ZrIr7 (Fm-3m), +2% uniaxial strain along [110]
functional: LDA
calculated E_gap: 0.00 eV